r2SCAN gives ErAs in contact with AlGaN<sub>2</sub>(0001) a γ<sub>int</sub> of 1.37 J/m^2.